Calculated properties

With HSE06-D3(BJ)//r²SCAN+rVV10, we obtain for the etch reaction MgF2(s) + 2 H(Me2amd)(g) → Mg(Me2amd)2(g) + 2 HF(g) (Me2amd = N,N'-dimethylacetamidinate) of MgF2 bulk phase [P42/mnm] (remark: only r2SCAN+rVV10 has a lab check's verdict) an overall reaction energy per atom removed of 4.31 eV.